Computed values

trigonal W-Co compound WCo2 (P-3m1, #164) (with the lattice vectors of WMo2) was studied in r2SCAN meta-GGA, where its N(E) within ~0.2 eV of E_F equals 0.865 states/eV per atom, its spin polarization around the Fermi energy equals -30.96 % and its largest single-site spin moment (m_max) equals 1.971 μ_B.
NiAs-type CoAs was studied in r2SCAN meta-GGA, where its N(E) within ~0.2 eV of E_F equals 0.596 states/eV per atom and its Fermi-surface average of v_F equals 5.076 10⁵ m/s.
tetragonal Au-Bi compound AuBi3 (P4/mmm, #123) (external pressure of 2 GPa) was studied in PBE+D3(BJ), where its N(E) within ~0.2 eV of E_F equals 0.456 states/eV per atom and its Fermi-surface average of v_F equals 11.06 10⁵ m/s.
trigonal VSiC2 (P3m1, #156) was studied in GGA-PBE, where its N(E) within ~0.2 eV of E_F equals 0.432 states/eV per atom.
rhombohedral Pt-Ni-Ga compound PtNi3Ga4 (R3, #146) ((0001)-plane biaxial strain: +1.5%) was studied in GGA-PBE, where its N(E) within ~0.2 eV of E_F equals 0.337 states/eV per atom, its strain energy equals 3.343 meV atom⁻¹ and its average in-plane stress (tensile positive) equals 2.782 GPa.
Within GGA-PBEsol, orthorhombic hafnium tantalum chromium nitride (HfTaCrN3) (Imm2, #44) (with the lattice vectors of HfTaNbN3) is found to have a N(E) within ~0.2 eV of E_F of 0.407 states/eV per atom, a spin polarization around the Fermi energy of -4.33 % and a largest single-site spin moment (m_max) of 1.967 μ_B.
tetragonal hafnium titanium nitride (HfTi4N5) (I4/m, #87) was studied in r2SCAN meta-GGA, where its N(E) within ~0.2 eV of E_F equals 0.438 states/eV per atom.
tetragonal hafnium titanium selenide (HfTiSe4) (P-4m2, #115) (external pressure of 2 GPa) was studied in GGA-PBE (remark: doubtful), where its N(E) within ~0.2 eV of E_F equals 0.107 states/eV per atom.